Calculated properties

DFT-r2SCAN run on Sc2Rh5B2P (space group P4/mbm) finished: interband ε2 (0.5 eV) = 34, interband ε2 (0.75 eV) = 33, interband ε2 (1 eV) = 23, interband ε2 (1.25 eV) = 22, interband ε2 (1.5 eV) = 22, interband ε2 (2 eV) = 20
DFT-r2SCAN run on orthorhombic ScRhB₄ (space group Cmmm, orthorhombic) finished: elastic constant (C44) = 157 GPa, elastic constant (C55) = 101 GPa, elastic constant (C66) = 178 GPa
r²SCAN+rVV10 run on K2GeTe4 (space group P21/c) finished: distance to the next valence band = 0.00 eV
DFT-r2SCAN run on tetragonal ThPt₂Si₂ (space group P4/nmm, tetragonal) finished: states at the Fermi level = 0.29 per eV per atom
DFT-r2SCAN run on tetragonal Sr₄AgZn (space group P4/mmm, tetragonal) finished: electrons per atom (filled shells, Ag 4d) = 9.9, band centre from the Fermi level (filled shells, Ag 4d) = -4.84 eV, electrons per atom (filled shells, Zn 3d) = 10, band centre from the Fermi level (filled shells, Zn 3d) = -7.17 eV
DFT-r2SCAN run on trigonal Nb₃V₄Sn₂ (space group P-3m1, trigonal) finished: mean Bader charge (Nb) = 0.07 e, mean Bader charge (V) = 0.40 e, mean Bader charge (Sn) = -0.92 e
DFT-r2SCAN run on MgInAlS4 (space group Imma) finished: shear modulus = 40.0 GPa, Young's modulus = 103 GPa, Poisson ratio = 0.29, density = 3.43 g/cm³, hydrostatic bulk modulus = 83.2 GPa, universal anisotropy index = 0.52
DFT-r2SCAN run on tetragonal La₂CrIr₃P₄ (space group P-4m2, tetragonal) finished: sizes of spin moments (with spin-orbit coupling, Cr) = 2.89 μB